DFT results

* CaTiO3 (perovskite, 8 f.u.) with W-for-Ti substitution (×1) and Ca vacancy (×1), lowest-energy config. found, stress = 0, SG P1, pseudocubic a ≤ b ≤ c: r2SCAN+rVV10 (remark: not checked against measurements; the perovskite cell's tilts and polarity may come from its cation order) average M–X–M angle between connected octahedra 155.2 degrees, largest deviation of α, β or γ from 90° 1.0 degrees
* perovskite cell of 8 CaTiO3 units with co-substitution of 1 Ca by La and 1 Ti by Al, single stress-free SQS cell, P1, axes a_pc ≤ b_pc ≤ c_pc: LDA (remark: not checked against measurements; the perovskite cell's tilts and polarity may come from its cation order) average M–X–M angle between connected octahedra 155.0 degrees, largest deviation of α, β or γ from 90° 0.8 degrees
* perovskite-type CaTiO3 in which zinc replaces 1 of the calcium atoms in 8 formula units, zero-stress equilibrium, Pm structure, pseudocubic a ≤ b ≤ c: PBEsol (remark: not checked against measurements; the perovskite cell's tilts and polarity may come from its cation order) average M–X–M angle between connected octahedra 151.6 degrees, largest deviation of α, β or γ from 90° 1.4 degrees